Calculated properties

Formula	System	Functional	Remark	Result
Si on Ga's site with added H near the interface of Al2O3 on GaN(0001)	6.1 Å into the GaN from interface 1, the Ga face, (0001), of GaN against Al2O3	r2SCAN meta-GGA	one site in one model; the passivant doesn't stay bonded at the defect; the same calculation in HSE06 missed its lab check	defect transition level (+2/0) above E_V of GaN 1.83 eV
Ga vacancy near the interface between HfO₂ and GaN(0001)	6.1 Å into the GaN from interface 1 (Ga-face (0001) GaN against HfO₂), site bonded to 4 N	TASK	one site in one model; a metastable level in HSE06; the same calculation in HSE06 missed its lab check	defect transition level (-1/-2) above E_V of GaN 1.20 eV
nitrogen vacancy near the SiO₂/GaN(11̄00) interface	in GaN, 3.3 Å from interface 1, bonded to 4 Ga atoms	HISS	one site in one model; the same calculation in HSE06 missed its lab check	defect transition level (+3/+1) above E_V of GaN 0.96 eV; defect transition level (+1/0) above E_V of GaN 3.51 eV; defect transition level (0/-1) above E_V of GaN 3.45 eV
Ga vacancy near the pseudomorphic Al₀.₂₅Ga₀.₇₅N/GaN(0001) interface	1.6 Å into Al₀.₂₅Ga₀.₇₅N from interface 1, Ga-face (0001) GaN against Al₀.₂₅Ga₀.₇₅N, site bonded to 4 N	TASK	one site in one model; a metastable level in HSE06; the defect moves or rebonds away from this site; the same calculation in HSE06 missed its lab check	defect transition level (+3/+2) above E_V of GaN 0.47 eV
interstitial O near the interface of Al2SiO5 on GaN(0001)	1.3 Å into the GaN from interface 2, the N face, (000-1), of GaN against Al2SiO5, bonded to 4 Ga at charge +2, bonded to 3 Ga at charge -2	HSE06 hybrid DFT	one site in one model; includes a wider rearrangement of the stack; this method missed its lab check	defect transition level (0/-2) above E_V of GaN 2.60 eV; E_CBM(GaN) − ε(0/-2) 0.61 eV; Fermi level above the amorphous Al₂SiO₅ VBM at which charge states 0 and -2 have equal formation energy 3.55 eV; conduction band minimum of amorphous Al₂SiO₅ minus the (0/-2) charge transition level 2.17 eV
an N vacancy with added O near the interface of Si3N4 on the polar faces of GaN	1.4 Å into the amorphous Si3N4 from interface 2, the N face, (000-1), of GaN against Si3N4	HSE06 hybrid DFT	one site in one model; this method missed its lab check	defect transition level (+1/-1) above E_V of GaN 2.54 eV
Ga vacancy near the pseudomorphic Al₀.₅Ga₀.₅N/GaN(0001) interface	1.0 Å into the GaN from interface 1 (Ga-face (0001) GaN against Al₀.₅Ga₀.₅N), site bonded to 4 N	r2SCAN meta-GGA	one site in one model; one charge is only metastable; the defect moves or rebonds away from this site; a broken-symmetry spin state; the same calculation in HSE06 missed its lab check	defect transition level (+2/+1) above E_V of GaN -0.16 eV